According to rev-vdW-DF2, orthorhombic lanthanum tritelluride (Cmcm) has a volume per atom of 32.1 Å³ per atom.

At the r²SCAN+rVV10 level, monoclinic Cu2In2SiS6 (Cc) shows a volume per atom of 20.3 Å³ per atom.

At the r²SCAN level, AcMg9Ag2 (I41/amd) shows a volume per atom of 23.1 Å³ per atom.

At the r²SCAN level, rhombohedral Ni2Bi3 (R-3c) shows a volume per atom of 22.2 Å³ per atom.